DFT results

| crystal | space group | system | method | result |
|---|---|---|---|---|
| MgIn2SnAs4 | I-42m | - | HSE | calculated band gap 0.92 eV |
| NbCoSn half-Heusler | - | - | r²SCAN | r2SCAN-calculated ε_inf 21.96 |
| Ba11SnSiAs8 | Iba2 | - | r²SCAN+rVV10 | net magnetization 0.00 μB/atom |
| Co2BeSi(331) | Fm-3m | - | r²SCAN | surface energy per unit area 2.74 J/m² |
| HfTe | P4/nmm | spin-orbit: if heavy | Eliashberg theory (on r²SCAN's linear response, with PBEsol's spin-orbit correction) | coherence length ξ of the defect-free superconductor from r2SCAN, with any correction for spin-orbit interaction 581 nm; λep⟨(ħω)²⟩ in r²SCAN, including any correction for spin–orbit coupling 70 meV² |
| ZrMnCo4Zn2 | R-3m | - | r²SCAN | ρ_calc 8.26 g/cm³; formation energy with respect to competing phases 131 meV/atom; E_coh 3.93 eV/atom; density of states at the Fermi level 0.41 per eV per atom |
| Mg13ZnSe14 | P3m1 | - | r²SCAN+rVV10 | average volume per atom 20.5 Å^3/atom |
| MgIrSbS3 | P21 | - | r²SCAN+rVV10 | ΔEf -0.69 eV/atom |